Calculated properties

At the r2SCAN level, HfPt₂Au [P4/mmm, tetragonal] shows an orbital-resolved DOS at EF for Hf 5d (eV⁻¹ per Hf atom) of 0.33, an orbital-resolved DOS at EF for Pt 5d (eV⁻¹ per Pt atom) of 0.12 and an orbital-resolved DOS at EF for Au 5d (eV⁻¹ per Au atom) of 0.034.
According to r2SCAN, fluorite-type CuAl₂ [Fm3̄m, cubic] has an orbital-resolved DOS at EF for Cu 3d (eV⁻¹ per Cu atom) of 0.049 and an orbital-resolved DOS at EF for Al 3p (eV⁻¹ per Al atom) of 0.30.
According to r2SCAN, CrMn2Pt9 [P4/mmm] has an orbital-resolved DOS at EF for Cr 3d (eV⁻¹ per Cr atom) of 1.78, an orbital-resolved DOS at EF for Mn 3d (eV⁻¹ per Mn atom) of 0.20 and an orbital-resolved DOS at EF for Pt 5d (eV⁻¹ per Pt atom) of 0.91.
At the r2SCAN level, V₂IrPd₃ [Pmm2, orthorhombic] shows an orbital-resolved DOS at EF for V 3d (eV⁻¹ per V atom) of 1.23, an orbital-resolved DOS at EF for Ir 5d (eV⁻¹ per Ir atom) of 0.41 and an orbital-resolved DOS at EF for Pd 4d (eV⁻¹ per Pd atom) of 0.30.
At the r2SCAN+rVV10 level, NbV2MoTe8 [Pmm2] shows an orbital-resolved DOS at EF for Nb 4d (eV⁻¹ per Nb atom) of 0.88, an orbital-resolved DOS at EF for V 3d (eV⁻¹ per V atom) of 0.27, an orbital-resolved DOS at EF for Mo 4d (eV⁻¹ per Mo atom) of 0.72, an orbital-resolved DOS at EF for Te 5s (eV⁻¹ per Te atom) of 0.006 and an orbital-resolved DOS at EF for Te 5p (eV⁻¹ per Te atom) of 0.15.
At the r2SCAN level, Pd₃Pt₆Ag [P3̄m1, trigonal] shows an orbital-resolved DOS at EF for Pd 4d (eV⁻¹ per Pd atom) of 1.64, an orbital-resolved DOS at EF for Pt 5d (eV⁻¹ per Pt atom) of 1.48 and an orbital-resolved DOS at EF for Ag 4d (eV⁻¹ per Ag atom) of 0.091.
At the r2SCAN level, TaMo [P21/m] shows an orbital-resolved DOS at EF for Ta 5d (eV⁻¹ per Ta atom) of 0.43 and an orbital-resolved DOS at EF for Mo 4d (eV⁻¹ per Mo atom) of 0.40.
At the r2SCAN level, HfTa2Pd9 [I4/mmm] shows an orbital-resolved DOS at EF for Hf 5d (eV⁻¹ per Hf atom) of 0.46, an orbital-resolved DOS at EF for Ta 5d (eV⁻¹ per Ta atom) of 0.58 and an orbital-resolved DOS at EF for Pd 4d (eV⁻¹ per Pd atom) of 0.12.
At the r2SCAN level, Y₄PtIn₁₂ [Im3̄m, cubic] shows an orbital-resolved DOS at EF for Y 4d (eV⁻¹ per Y atom) of 0.32, an orbital-resolved DOS at EF for Pt 5d (eV⁻¹ per Pt atom) of 0.090, an orbital-resolved DOS at EF for In 5s (eV⁻¹ per In atom) of 0.058 and an orbital-resolved DOS at EF for In 5p (eV⁻¹ per In atom) of 0.12.
At the r2SCAN level, Zr₂TaRu₅B₂ [P4/mbm, tetragonal] shows an orbital-resolved DOS at EF for Zr 4d (eV⁻¹ per Zr atom) of 0.22, an orbital-resolved DOS at EF for Ta 5d (eV⁻¹ per Ta atom) of 0.19, an orbital-resolved DOS at EF for Ru 4d (eV⁻¹ per Ru atom) of 0.25 and an orbital-resolved DOS at EF for B 2p (eV⁻¹ per B atom) of 0.11.
According to r2SCAN, SrCuZn₂Al [Imm2, orthorhombic] has an orbital-resolved DOS at EF for Sr 4d (eV⁻¹ per Sr atom) of 0.84, an orbital-resolved DOS at EF for Cu 3d (eV⁻¹ per Cu atom) of 0.099, an orbital-resolved DOS at EF for Zn 3d (eV⁻¹ per Zn atom) of 0.010 and an orbital-resolved DOS at EF for Al 3p (eV⁻¹ per Al atom) of 0.66.
At the r2SCAN level, BaMg₂In₂ [I4/mmm, tetragonal] shows an orbital-resolved DOS at EF for Ba 5d (eV⁻¹ per Ba atom) of 0.51, an orbital-resolved DOS at EF for In 5s (eV⁻¹ per In atom) of 0.037 and an orbital-resolved DOS at EF for In 5p (eV⁻¹ per In atom) of 0.69.
According to r2SCAN, ordered Ti₂Ga₀.₅Al₀.₅ [C2/m, monoclinic] has an orbital-resolved DOS at EF for Ti 3d (eV⁻¹ per Ti atom) of 0.58, an orbital-resolved DOS at EF for Ga 4s (eV⁻¹ per Ga atom) of 0.014, an orbital-resolved DOS at EF for Ga 4p (eV⁻¹ per Ga atom) of 0.15 and an orbital-resolved DOS at EF for Al 3p (eV⁻¹ per Al atom) of 0.17.
At the r2SCAN level, Sc₂FeZn₆ [C2/m, monoclinic] shows an orbital-resolved DOS at EF for Sc 3d (eV⁻¹ per Sc atom) of 0.94, an orbital-resolved DOS at EF for Fe 3d (eV⁻¹ per Fe atom) of 0.81 and an orbital-resolved DOS at EF for Zn 3d (eV⁻¹ per Zn atom) of 0.010.
According to r2SCAN, Zr₂TaGe₂ [P4/mbm, tetragonal] has an orbital-resolved DOS at EF for Zr 4d (eV⁻¹ per Zr atom) of 0.44, an orbital-resolved DOS at EF for Ta 5d (eV⁻¹ per Ta atom) of 0.65, an orbital-resolved DOS at EF for Ge 4s (eV⁻¹ per Ge atom) of 0.005 and an orbital-resolved DOS at EF for Ge 4p (eV⁻¹ per Ge atom) of 0.057.
At the r2SCAN+U level, SrFe₄Am₃O₁₂ [Pm, monoclinic] shows an orbital-resolved DOS at EF for Sr 4d (eV⁻¹ per Sr atom) of 0.021, an orbital-resolved DOS at EF for Fe 3d (eV⁻¹ per Fe atom) of 0.032, an orbital-resolved DOS at EF for Am 6d (eV⁻¹ per Am atom) of 0.036, an orbital-resolved DOS at EF for Am 5f (eV⁻¹ per Am atom) of 2.20 and an orbital-resolved DOS at EF for O 2p (eV⁻¹ per O atom) of 0.12.